Computed values

Formula; Symmetry; Theory; Calculated energy band gap [eV]; lab value
antimonyl iodide; P4/nmm; HSE06; 1.92; -
CaY₂SnC; P4/mmm; r²SCAN; 0.00; -
zirconium(II) iodide; P6₃/mmc; HSE06+D3; 0.70; ZrI2 (α (β-MoTe2 type), P21/m): band gap 0.1 eV (approximate, electrical)
FrAlSiO4; F-43m; HSE06; 6.32; -